DFT results

We ran r2SCAN meta-GGA on the (111) facet of Cu2SiSe2S [Cc, monoclinic] (remark: may be polar) and found that its surface formation energy is 0.41 J/m^2.
When the (101) surface of rutile MgF2 [P42/mnm] is calculated with r2SCAN meta-GGA, the surface formation energy is 0.90 J/m^2.
When the (100) facet of chalcopyrite ZnSiSb2 is calculated with r2SCAN meta-GGA, the surface formation energy is 0.63 J/m^2.
When the (201) facet of Sr3Ge2 [P4/mbm, tetragonal] is calculated with r2SCAN meta-GGA, the surface formation energy is 0.63 J/m^2.
We ran r2SCAN+rVV10 on the (110) facet of Nb4Pt4In3Ga [P-43m, cubic] and found that its surface formation energy is 2.37 J/m^2.
We ran r2SCAN+rVV10 on the (0001) surface of BaScPt3 [P-3m1] and found that its surface formation energy is 0.45 J/m^2.
When the (101) facet of Sr3IrO6 [P21/c, monoclinic] is calculated with r2SCAN meta-GGA (remark: perhaps lowered by a distortion), the surface formation energy is 1.08 J/m^2.
We ran r2SCAN+U on the (311) facet of V2SiO4 [Fd-3m, cubic] (remark: may be polar) and found that its surface formation energy is 1.92 J/m^2.
We ran r2SCAN+rVV10 on the (3-1-24) surface of RbPb12MoS14 [R-3] and found that its surface formation energy is 0.40 J/m^2.
We ran r2SCAN+rVV10 on the (100) surface of Ba2MgHgP2F2 [P-4m2] and found that its surface formation energy is 0.90 J/m^2.
When the (011) facet of Na2BeSiSe4 [Pc, monoclinic] is calculated with r2SCAN meta-GGA, the surface formation energy is 0.28 J/m^2.
When the (10-10) surface of Hf9W4Se [P63/mmc] is calculated with r2SCAN meta-GGA, the surface formation energy is 1.76 J/m^2.
When the (311) facet of MgNbRhZn [F-43m, cubic] is calculated with r2SCAN meta-GGA (remark: may be polar), the surface formation energy is 1.80 J/m^2.
We ran r2SCAN meta-GGA on the (110) facet of Ti16Ru15Te [Fm-3m, cubic] and found that its surface formation energy is 2.36 J/m^2.
When the (112) surface of TaVO4 [I-4m2] is calculated with r2SCAN meta-GGA, the surface formation energy is 1.21 J/m^2.
We ran r2SCAN meta-GGA on the (101) facet of CaAl4SiN6 [P21, monoclinic] and found that its surface formation energy is 1.77 J/m^2.
We ran r2SCAN meta-GGA on the (010) facet of Sc2GaAs [Cmcm, orthorhombic] and found that its surface formation energy is 0.82 J/m^2.
When the (0001) facet of Ba23HgSb8(BO3)8 [P3m1, trigonal] is calculated with r2SCAN meta-GGA (remark: may be polar), the surface formation energy is 0.64 J/m^2.
We ran r2SCAN meta-GGA on the (100) facet of Ba4Zn4Ge19 [I-43m, cubic] (remark: may be polar) and found that its surface formation energy is 0.83 J/m^2.
We ran r2SCAN+rVV10 on the (120) facet of Be2TeSe [Pmc21, orthorhombic] and found that its surface formation energy is 0.54 J/m^2.
When the (01-1) facet of Ag15HgCd8Ge7BSe32 [P1, triclinic] is calculated with r2SCAN meta-GGA, the surface formation energy is 0.26 J/m^2.
When the (10-10) surface of sudburyite (PdSb) [P63/mmc] is calculated with r2SCAN meta-GGA, the surface formation energy is 0.74 J/m^2.
When the (01-18) facet of Bi2TeS2 [R3m, rhombohedral] is calculated with r2SCAN+rVV10, the surface formation energy is 0.41 J/m^2.
When the (113) facet of Ba4Sr4Ca4H5F19 [P-42m, tetragonal] is calculated with r2SCAN meta-GGA, the surface formation energy is 0.45 J/m^2.